First-principles data

HfZr2Co3Zn3In3 (space group Imm2); r²SCAN+rVV10; energy of mixing from ZrCoZnIn and HfCoZnIn in the F-43m structure -0.354 meV/atom